First-principles data

Calculations on the reaction Al(N(CH3)2)3* + TiCpCl3* → Al(N(CH3)2)3Cl* + TiCpCl2* on Al-terminated γ-TiAl(110) with harmonic transition-state theory on rev-vdW-DF2 (remark: this method missed its lab check on barriers; close to its periodic image, so may depend on the cell's size) yield a log10 of the forward rate constant in s⁻¹ (200 °C, per site at unit coverages) of 4.9, a log10 of the forward rate constant in s⁻¹ (300 °C, per site at unit coverages) of 6.0, a log10 of the forward rate constant in s⁻¹ (400 °C, per site at unit coverages) of 6.8 and a log10 of the backward rate constant in s⁻¹ (300 °C, per site at unit coverages) of 0.1.